{"compound": "bcc Nb", "method": "vdW-DF2", "isotropic shear modulus [GPa]": 21.9, "tensile modulus (isotropic) [GPa]": 62.7, "polycrystalline Poisson's ratio ν": 0.433, "C11 [GPa]": 216, "C12 [GPa]": 125, "C13 [GPa]": 125, "measured": "shear modulus 37.5 GPa (bcc, polycrystal, 298 K), Young's modulus 104 GPa (298 K, dynamic impact), Poisson's ratio 0.397 (bcc, 298 K), C11 246 GPa (bcc), C12 134 GPa"}